{"compound": "Pt(CH3)3Cp adsorbed on Si-terminated PtSi(011) (axes b < a < c) precovered with 5.7 I per nm²", "system": "surface cell area 1.58 nm²", "method": "rev-vdW-DF2", "maximum Pt–C bond distance in the adsorbate [angstrom]": 2.37, "longest intra-adsorbate C-C bond length [angstrom]": 1.44}
{"compound": "α-cristobalite SiO₂(101) slab bearing 4.9 single silanols (≡Si-OH) per square nanometer of surface", "system": "band of the O-H stretch of hydrogen-bonded OH bonded to Si (one mode per cell) at the reacting site after the step O-Mo(NMe2)3* → O-MoH(NMe2)2* + MeN=CH2 (earlier: Mo(NMe2)4 binds at O-H and loses NMe2 as HNMe2), cell area 1.6 nm²", "method": "r²SCAN+rVV10", "remark": "the product may have lower forms", "mean length of the bonds involved in the stretch [angstrom]": 0.978, "Cartesian interatomic force constant along the bond [eV/Å²]": 41.2, "hydrogen-bond length from H to H [Å]": 1.59}
{"compound": "CuPd", "space_group": "Pm3̄m, cubic", "system": "under [100] uniaxial tensile stress", "method": "DFT-r2SCAN", "volume strain εV in tension at ε = 1% [%]": 0.1, "volume strain εV in tension at ε = 2.5% [%]": 0.2}
{"compound": "Si₃N₄ (amorphous, surface NH₂: 4.3 nm⁻², surface NH: 4.3 nm⁻²)", "system": "etch step (*N)SiF3 + HF(g) + NH3(g) → *NH + NH3(g) + SiF4(g) (HF breaking the last Si-N back bond, with NH3 as the proton's relay; once the site has reacted with 2 HF), initial coordination shell of the reacting Si: 3 F at 1.58, 1.58 and 1.58 Å plus 1 N at 1.67 Å, scissile bond 1.67 Å, supercell area 1.16 nm²", "method": "HSE06-D3(BJ)//r²SCAN+rVV10", "remark": "its edge-sharing tetrahedra may be unusually reactive; one patch of a glass that a learned potential made; one site of one small amorphous model; the surface is metastable, as it has a lower form", "calculated thin-slab band gap including surface states after the reaction step and removal of any gaseous product [eV]": 4.25, "highest occupied energy level of the slab relative to vacuum after the reaction step and removal of any gaseous product [eV]": -5.11, "lowest unoccupied energy level of the slab relative to vacuum after the reaction step and removal of any gaseous product [eV]": -0.85}
{"compound": "a bilayer of GaSe-type GaInS2 (S-Ga-In-S from the bottom) on SnS2 in AbC AccA stacking", "system": "sites lettered from the bottom, anions in capitals, strained to a common lattice", "method": "rev-vdW-DF2 with spin-orbit coupling", "remark": "not checked against measurements", "VBM relative to the vacuum level above (at 0.28 of the way from Γ to K) [eV]": -6.675, "fraction of the VBM probability density in layer 1 from the bottom [%]": 11, "fraction of the VBM probability density in layer 2 from the bottom [%]": 89, "E_CBM at M w.r.t. the vacuum above the top surface [eV]": -5.770, "layer 1 character of the conduction-band minimum (bottom layer = 1) [%]": 96, "layer 2 character of the conduction-band minimum (bottom layer = 1) [%]": 4}
{"compound": "m-ZrO₂", "system": "complex of a fluorine-on-oxygen substitution and a scandium-on-zirconium substitution (FO–ScZr), charge-state-specific ground-state geometry", "method": "HSEsol", "remark": "not checked against measurements", "lowest principal value of the force dipole tensor at defect charge q = 0 (positive when it dilates the crystal) [eV]": -3.2, "middle principal value of the elastic dipole tensor Pij at q = 0 (positive = expands the crystal) [eV]": 0.0, "largest principal value of the elastic dipole tensor in charge state 0 (positive for lattice expansion) [eV]": 1.3}
{"compound": "ZnO", "system": "complex of a nitrogen-on-oxygen substitution and a sulfur-on-oxygen substitution (NO–SO), charge 0, spin 1/2, about Cs symmetry, nucleus: O with 4 Zn at 1.96 to 1.98 Å, 6.26 Å from the atom with the most spin, mean of 2 alike", "method": "DFT-HSE06", "¹⁷O HFC principal value Aii (lowest in magnitude) [MHz]": -0.98, "principal component of A(¹⁷O) with the second-largest magnitude [MHz]": -1.01, "¹⁷O A-tensor eigenvalue of largest magnitude [MHz]": -4.48, "A_iso^core(¹⁷O) [MHz]": 0.94}
{"compound": "ferroelectric orthorhombic HfO₂", "system": "lutetium-on-hafnium substitution (LuHf), charge 0, spin 1/2, about C1 symmetry, nucleus: O with 3 Hf at 2.12 to 2.24 Å and 1 O at 2.34 Å, with the most spin", "method": "PBEsol on HSE06 geometries", "remark": "a lower, rearranged state exists; the defect's images may have set the spin's place; the electron may be partly the host's own", "¹⁷O isotropic hyperfine coupling constant [MHz]": -27.9, "¹⁷O dipolar hyperfine coupling T (A∥ = a_iso + 2T) [MHz]": -61.8, "¹⁷O CQ [MHz]": -5.36, "Voronoi atomic spin population ρ [electrons]": 0.401}
{"compound": "gaseous InClBr2", "system": "name: dibromochloroindium", "method": "binary-encounter-Bethe (BEB) theory on G0W0 levels//ωB97X-D3(BJ)", "remark": "this method missed its lab check", "maximum total electron ionization cross section σ_max [Å²]": 15.3}
{"compound": "InSb (F-43m) with Al on 3.12% of the In sites (4.5×10²⁰ cm⁻³)", "system": "periodic array of neutral dopants, at the undoped r2SCAN+rVV10 lattice, no spin-orbit coupling", "method": "DFT-r2SCAN", "remark": "the same calculation in HSE06 missed its lab check", "calculated change in the gap between the host-like VBM and CBM on doping [eV]": 0.024}
{"compound": "reaction Ni(iPr-amd)2* → Ni(iPr-amd)* + iPr-amd* on Ni/Si-terminated NiSi(010) (axes b < a < c)", "system": "iPr-amd: N,N'-diisopropylacetamidinate", "method": "RPBE//rev-vdW-DF2", "remark": "this method puts whole depositions too far uphill; the surface itself rearranges; may include a sideways shift of the top layer, which this method favours", "reaction energy with each species adsorbed separately [eV]": -2.90}
{"compound": "Mn diffusion along the symmetric tilt grain boundary of hcp Ru with boundary plane (101̄2) and tilt axis [12̄10]", "method": "DFT-r2SCAN", "remark": "this method missed its lab check", "relative energy of substitutional Mn, referenced to the most stable Mn state there [eV]": 0.00, "ΔE(Mn_Ru–V_Ru) vs. the lowest-energy Mn configuration there [eV]": 1.47, "ΔE of the Mn interstitial or interstitialcy vs. the most stable Mn configuration there [eV]": 3.30}